Calculated properties

According to rev-vdW-DF2, the band of the twist of CH2 bonded to two C (mixed with the rock of CH3 bonded to C; bend of CH bonded to two C and Ru; one mode per cell) at the reacting site after the step O-H* + Ru(EtCp)(dmpd) → O-Ru(EtCp)* + Hdmpd (dmpd = 2,4-dimethylpentadienyl) on Q³ α-cristobalite SiO2(101) surface (4.9 SiOH nm⁻²) (1.6 nm² supercell) (remark: such values missed their lab check in r2SCAN+rVV10; the product may have lower forms) has a harmonic wavenumber of 1244 cm-1.

According to RPBE ΔSCF on r²SCAN+rVV10 geometries, an N atom (bonded to 2 C, and to Al and Ru of the surface) of intact adsorbed pyridine on bare RuAl(110) (coverage 1.00 per nm²) (remark: not checked against measurements) has a core-level N 1s binding-energy shift (relative to N bonded to 2 C in gaseous pyridine, after adding the adsorbate-free surface's work function) of -1.52 eV.